First-principles data

Crystal  Case  Functional  Lattice constant a [Å]  Cell length c [Å]  Average distance from the impurity site to the 4 nearest atoms [Å]  Change in average atomic volume [%]
24R-SiC  N(C) defect (site 5 of 8), x_N = 4.17%  GGA-PBEsol  3.075  60.25  1.908  -0.475